Calculated properties

| Formula | Symmetry | Case | Theory | Density of states within about 0.4 eV of the Fermi energy [states/eV per atom] |
|---|---|---|---|---|
| monoclinic Sn2InCu2Ag3 | Pm | gold substituting for silver (Au_Ag) (next to 2 Ag, 4 Cu, 2 In and 3 Sn), 1 of 12 replaced | DFT-HSE06 | 0.266 |